Q: What does r2SCAN give for Cs2CuMnI5Cl [Fmm2]?
A: The density is 4.523 g/cm³, the mean distance to the nearest neighbour is 2.821 Å, the lattice constant a is 11.27 Å, the lattice constant b is 11.88 Å, the lattice constant c is 11.56 Å and the mean distance from Cl to its nearest neighbour is 2.277 Å.

Task: estimate the optB88-vdW result for the lanthanum tin selenide La4SnSe3 [No. 139].
Answer: density of states within about 0.4 eV of the Fermi level 0.439 states/eV per atom